Computed values

Crystal; Space group; Case; Functional; Remark; Energy relative to the P63/m structure [meV/atom]
β-trisilicon tetranitride; -; P63 before optimization; vdW-DF; -; 0.00
phenacite-type trigermanium tetranitride; -; P63 before optimization; PBEsol; -; 0.00
spinel tritin tetranitride; No. 227; -; r2SCAN; doubtful; -130.6
Sb4Si3; No. 227; -; PBE; -; -9.83